Compound & Functional & one-third of the trace of the high-frequency dielectric tensor & experiment \\
\hline
zinc-blende ZnS & PBE & 5.937 & electronic permittivity 5 (zincblende) \\